Computed values

Crystal  Space group  System  Theory  Remark  Result
RuCa3O6  C2/m  with the lattice vectors of Ba3RuO6  r2SCAN  -  magnetic moment per atom 0.20 μ_B/atom
Ni9CoMn2  P4/mmm  -  r2SCAN  -  calculated Eg 0.00 eV
Re8Ge  I4/mmm  -  PBEsol  -  DOS within ~0.2 eV of EF 0.722 states/eV per atom; arithmetic mean of the Voigt and Reuss shear moduli 111.6 GPa; Hill Young's modulus EH 299.3 GPa; C11 410.2 GPa; C12 299.1 GPa; C13 235.7 GPa
ReTiSTe3  P3m1  -  OFR2  doubtful: it includes the strain energy of another functional's geometry  formation energy -0.35 eV atom⁻¹
Hg2ZrSb  I-4m2  -2.4% equibiaxial strain in (001), other strain components zero  PET-MAD-S 1.6 (machine-learned potential)  -  E_strain 16.14 meV per atom; mean in-plane stress (negative in compression) -5.275 GPa
Al5NiRh4  P4/mmm  -  PBEsol  -  formation energy -1.00 eV atom⁻¹
AlNb4C2  R-3m  -  PET-MAD-S 1.6 (machine-learned potential)  without LO-TO splitting  maximum zone-center phonon frequency (no LO-TO splitting) 618 1/cm
ScTiBr6  R-3  -  r²SCAN+D3(BJ)  -  magnetic moment per atom 0.12 μ_B/atom